PBEsol ΔSCF on HSE06 geometries run on SiO₂-covered Si(111), Si atom (bonded to 1 H at 1.50 Å, 1 O at 1.75 Å and 3 Si at 2.35 to 2.54 Å; bonded to the added H; 0.4 Å into the Si from the interface) at interstitial H (charge -1; 0.6 Å into the amorphous SiO2 from the interface) in a stack (remark: atoms' shifts narrowly missed their lab check; one small model of the interface; the frozen core made Si's shifts 12% too large in test molecules) finished: Si 2p core-level shift relative to the mean binding energy inside defect-free Si = 0.04 eV, initial-state part of ΔEB(Si 2p) w.r.t. the mean EB of interior sites in the Si with the defect absent = -0.31 eV, Si 2p final-state shift, referenced to the mean peak position in the interior of the pristine Si = 0.35 eV
PBEsol ΔSCF on r2SCAN geometries run on 4H-SiC (P63mc), vacancy of C next to a vacancy of C, 4H polytype, charge +2, on the C site with 4 Si at 1.89 Å and the C site with 4 Si at 1.88 to 1.90 Å, atom: Si with 3 C at 1.84 to 1.87 Å, 2.0 Å from the defect (remark: such values missed their lab check; the frozen core may make Si's shifts 10 to 20% too large) finished: ΔEB(Si 2p) relative to the same site in the perfect lattice = 0.78 eV, ΔEB(Si 2p) relative to the perfect-crystal Si site average = 0.81 eV
PBEsol ΔSCF on r2SCAN geometries run on diamond cubic Si (Fd-3m), Ge on Si's site next to interstitial Cu, charge +1, atom: Si with 3 Si at 2.35 to 2.39 Å, 1 Cu at 2.44 Å and 1 Ge at 2.44 Å, 2.4 Å from the defect (remark: such values missed their lab check; one k-point can split like atoms by about 0.3 eV; the frozen core may make Si's shifts 10 to 20% too large) finished: change in silicon 2p binding energy from its perfect-crystal value = 0.48 eV
PBEsol ΔSCF on HSE06 geometries run on 4H-SiC/SiO₂ heterostructure formed on the polar faces, Si atom (bonded to 3 O at 1.62 to 1.65 Å; 1.4 Å from the defect's centre; 4.6 Å into the amorphous SiO2 from the interface at the C face (000-1) of 4H-SiC) at an O vacancy (charge 0; 3.8 Å into the amorphous SiO2 from the interface at the C face (000-1) of 4H-SiC) in a stack (remark: atoms' shifts narrowly missed their lab check; one small model of the interface; the frozen core made Si's shifts 12% too large in test molecules; includes this model's interface dipole) finished: Si 2p core-level shift (CLS) referenced to the average binding energy inside the 4H-SiC with the defect absent = 1.94 eV, silicon 2p chemical shift excluding final-state screening, referred to the average photoemission line inside the defect-free SiC (4H polytype) = 1.17 eV, core-hole screening component of the silicon 2p XPS shift from the mean peak position inside the 4H-SiC without the defect = 0.77 eV